cubic Rb₂CoCl₆ [No. 225] was studied in r2SCAN+U+rVV10, where its mass density equals 3.26 g/cc, its decomposition energy ΔE_d (compound minus competing phases) equals 97 meV/atom and its density of states at the Fermi energy equals 0.71 per eV per atom.
Within r2SCAN+rVV10, orthorhombic KTlI₂ [No. 38] is found to have a mass density of 5.27 g/cc, a decomposition energy ΔE_d (compound minus competing phases) of 17 meV/atom and a cohesion energy of 2.74 eV/atom.
Measurements on ThB2O5 (monoclinic, C2/m) find a density of 5.53 g/cm³. Within DFT (r2SCAN), monoclinic ThB₂O₅ [No. 11] is found to have a mass density of 5.66 g/cc, a decomposition energy ΔE_d (compound minus competing phases) of 185 meV/atom and a cohesion energy of 7.07 eV/atom.
tetragonal Cs₂MgBr₄ [No. 139] was studied in r2SCAN+rVV10, where its mass density equals 4.03 g/cc, its decomposition energy ΔE_d (compound minus competing phases) equals 14 meV/atom and its cohesion energy equals 3.27 eV/atom.
triclinic H₂₆Si₁₄C₅O₂₅ [No. 1] was studied in r2SCAN+rVV10, where its mass density equals 1.30 g/cc, its decomposition energy ΔE_d (compound minus competing phases) equals 31 meV/atom and its cohesion energy equals 5.10 eV/atom.
Within r2SCAN+rVV10, tetragonal BaNbO₂F₃ [No. 129] is found to have a mass density of 5.51 g/cc, a decomposition energy ΔE_d (compound minus competing phases) of 41 meV/atom and a cohesion energy of 6.05 eV/atom.
cubic MgCoCr₄O₈ [No. 216] was studied in r2SCAN+U, where its mass density equals 4.79 g/cc and its decomposition energy ΔE_d (compound minus competing phases) equals 1 meV/atom.
hexagonal Zr₃Ti₂Si₃ [No. 193] was studied in DFT-PBE, where its mass density equals 5.36 g/cc, its decomposition energy ΔE_d (compound minus competing phases) equals -36 meV/atom, its cohesion energy equals 6.21 eV/atom and its density of states at the Fermi energy equals 0.48 per eV per atom.
cubic Ni₆Cd₂B [No. 225] was studied in DFT-PBE, where its mass density equals 8.88 g/cc, its decomposition energy ΔE_d (compound minus competing phases) equals 49 meV/atom, its cohesion energy equals 4.11 eV/atom and its density of states at the Fermi energy equals 0.81 per eV per atom.
Within DFT (r2SCAN), hexagonal GeNb₃Se₆ [No. 193] is found to have a mass density of 6.11 g/cc, a decomposition energy ΔE_d (compound minus competing phases) of 24 meV/atom, a cohesion energy of 4.72 eV/atom and a density of states at the Fermi energy of 0.34 per eV per atom.
cubic Mn₃Co₃Al₂ [No. 224] was studied in DFT (r2SCAN), where its mass density equals 6.82 g/cc, its cohesion energy equals 4.20 eV/atom and its density of states at the Fermi energy equals 0.21 per eV per atom.
Within r2SCAN+rVV10, rhombohedral ZnInGaS₄ [No. 160] is found to have a mass density of 4.22 g/cc, a decomposition energy ΔE_d (compound minus competing phases) of 84 meV/atom and a cohesion energy of 3.59 eV/atom.
Within r2SCAN+rVV10, hexagonal Ba₆PbGe₂ [No. 189] is found to have a mass density of 5.42 g/cc, a decomposition energy ΔE_d (compound minus competing phases) of 46 meV/atom, a cohesion energy of 3.37 eV/atom and a density of states at the Fermi energy of 0.02 per eV per atom.
Experimentally, NaFeF4 (NaNbO2F2 type, P21/c) has a density of 3.28 g/cm³ (single crystal, measured density). tetragonal NaFeF₄ [No. 109] was studied in r2SCAN+U, where its mass density equals 3.41 g/cc and its decomposition energy ΔE_d (compound minus competing phases) equals 35 meV/atom.
Within r2SCAN+rVV10, NaBa2Sb [Fm-3m] is found to have a mass density of 4.55 g/cc, a decomposition energy ΔE_d (compound minus competing phases) of 145 meV/atom, a cohesion energy of 2.80 eV/atom and a density of states at the Fermi energy of 0.50 per eV per atom.
monoclinic AuVF₆ [No. 10] was studied in r2SCAN+U, where its mass density equals 4.57 g/cc and its decomposition energy ΔE_d (compound minus competing phases) equals 80 meV/atom.
Within DFT-PBEsol, tetragonal Ti₄CoNi₅Sn₄ [No. 121] is found to have a mass density of 7.98 g/cc and a density of states at the Fermi energy of 0.47 per eV per atom.
monoclinic Fe₅Cl₁₂ [No. 10] was studied in r2SCAN+U+rVV10, where its mass density equals 3.07 g/cc and its decomposition energy ΔE_d (compound minus competing phases) equals 12 meV/atom.
Within DFT (r2SCAN), U2Si [P6/mmm] is found to have a mass density of 15.72 g/cc, a cohesion energy of 5.29 eV/atom and a density of states at the Fermi energy of 1.56 per eV per atom.
orthorhombic Ba₄Cu₂ZnMoO₁₀ [No. 42] was studied in DFT (r2SCAN), where its mass density equals 6.22 g/cc, its decomposition energy ΔE_d (compound minus competing phases) equals 230 meV/atom, its cohesion energy equals 4.90 eV/atom and its density of states at the Fermi energy equals 0.24 per eV per atom.
cubic KMoO₃ [No. 221] was studied in r2SCANh, where its mass density equals 5.12 g/cc.
D019 YMg₃ [No. 194] was studied in DFT-PBE, where its mass density equals 2.67 g/cc, its decomposition energy ΔE_d (compound minus competing phases) equals 2 meV/atom, its cohesion energy equals 2.26 eV/atom and its density of states at the Fermi energy equals 0.85 per eV per atom.
layered trirutile LiNbMoO₆ was studied in DFT (r2SCAN), where its mass density equals 4.80 g/cc, its decomposition energy ΔE_d (compound minus competing phases) equals 4 meV/atom and its cohesion energy equals 5.89 eV/atom.
triclinic Gd₂Pt₁₂B₅ [No. 1] was studied in DFT (r2SCAN), where its mass density equals 16.11 g/cc, its decomposition energy ΔE_d (compound minus competing phases) equals 26 meV/atom, its cohesion energy equals 6.27 eV/atom and its density of states at the Fermi energy equals 0.28 per eV per atom.
Within r2SCAN+U, FeVWO7 [R3] is found to have a mass density of 3.73 g/cc and a decomposition energy ΔE_d (compound minus competing phases) of 54 meV/atom.
Within DFT (r2SCAN), trigonal BaSi₂B₂O₈ [No. 147] is found to have a mass density of 3.61 g/cc, a decomposition energy ΔE_d (compound minus competing phases) of 11 meV/atom and a cohesion energy of 6.56 eV/atom.
Experiment gives V2O5 (Pmmn) a density of 3.335 g/cm³. Experiment gives V2O5 (orthorhombic, Pmmn) a cohesive energy of 3802 kJ/mol, or 5.629 eV per atom (atomization energy at 0 K). monoclinic V₂O₅ [No. 12] was studied in DFT (r2SCAN), where its mass density equals 3.38 g/cc and its cohesion energy equals 5.83 eV/atom.
monoclinic LaBiAl₂O₆ [No. 7] was studied in DFT (r2SCAN), where its mass density equals 7.54 g/cc, its decomposition energy ΔE_d (compound minus competing phases) equals 37 meV/atom and its cohesion energy equals 5.97 eV/atom.
Within r2SCAN+U, triclinic Cu₃Ti₂F₁₄ [No. 2] is found to have a mass density of 2.98 g/cc and a decomposition energy ΔE_d (compound minus competing phases) of 65 meV/atom.
In the lab, HfO2 (monoclinic, P21/c) shows a cohesive energy of 7.6959 eV per atom (0 K). In the lab, HfO2 (phase not stated) shows a density of 10.01 g/cm³. Within DFT (r2SCAN), ferroelectric orthorhombic HfO₂ is found to have a mass density of 10.51 g/cc and a cohesion energy of 7.83 eV/atom.
Within DFT (r2SCAN), hexagonal RhZrNb₂S₆ [No. 182] is found to have a mass density of 5.23 g/cc, a decomposition energy ΔE_d (compound minus competing phases) of 54 meV/atom, a cohesion energy of 5.46 eV/atom and a density of states at the Fermi energy of 0.43 per eV per atom.
Within r2SCAN+rVV10, monoclinic Cs₄RaU₃O₁₂ [No. 8] (non-spin-polarized) is found to have a mass density of 6.73 g/cc and a cohesion energy of 5.84 eV/atom.